Simulation summary

Al2DySi2 (P-3m1, No. 164), face: (0 0 1) by r²SCAN+rVV10 => weighted surface energy of the Wulff shape 1.09 J/m^2, relative area of the most exposed facet family in the Wulff construction 31 %, flatness of the equilibrium crystal shape 1.14, Wulff shape elongation 1, degree of sphericity of the equilibrium crystal habit 0.93, nanoparticle formation energy (size 5 nm) -0.249 eV per atom
NaSr2(SO4)(SeO4)(OH) (P3121) by DFT-r2SCAN => weighted surface energy of the Wulff shape 0.40 J/m^2, relative area of the most exposed facet family in the Wulff construction 46 %, flatness of the equilibrium crystal shape 1, Wulff shape elongation 2.06, degree of sphericity of the equilibrium crystal habit 0.87, nanoparticle formation energy (size 5 nm) -1.924 eV per atom
Cd4FeMn2Ni4 (P4/mmm, No. 123) by DFT-r2SCAN => weighted surface energy of the Wulff shape 0.93 J/m^2, relative area of the most exposed facet family in the Wulff construction 53 %, flatness of the equilibrium crystal shape 1, degree of sphericity of the equilibrium crystal habit 0.91, nanoparticle formation energy (size 5 nm) 0.245 eV per atom
Cu2KNaO4 (Pmmn, No. 59) by r²SCAN+U => weighted surface energy of the Wulff shape 0.33 J/m^2, relative area of the most exposed facet family in the Wulff construction 76 %, flatness of the equilibrium crystal shape 2.21, Wulff shape elongation 3.31, degree of sphericity of the equilibrium crystal habit 0.64, nanoparticle formation energy (size 5 nm) -1.066 eV per atom
AsSTh (P4/nmm, No. 129) by DFT-r2SCAN => weighted surface energy of the Wulff shape 0.75 J/m^2, relative area of the most exposed facet family in the Wulff construction 40 %, flatness of the equilibrium crystal shape 1.32, Wulff shape elongation 1, degree of sphericity of the equilibrium crystal habit 0.91, nanoparticle formation energy (size 5 nm) -1.621 eV per atom
wurtzite ZnO (P63mc) by r²SCAN+rVV10 => weighted surface energy of the Wulff shape 1.52 J/m^2, relative area of the most exposed facet family in the Wulff construction 42 %, flatness of the equilibrium crystal shape 1
In2V13 (P4/mmm, No. 123) by DFT-r2SCAN => weighted surface energy of the Wulff shape 1.23 J/m^2, relative area of the most exposed facet family in the Wulff construction 59 %, Wulff shape elongation 1
NiO3Ra (P63/mmc, No. 194) by r²SCAN+U => weighted surface energy of the Wulff shape 0.87 J/m^2, relative area of the most exposed facet family in the Wulff construction 70 %, flatness of the equilibrium crystal shape 1, Wulff shape elongation 2.43, degree of sphericity of the equilibrium crystal habit 0.85, nanoparticle formation energy (size 5 nm) -1.708 eV per atom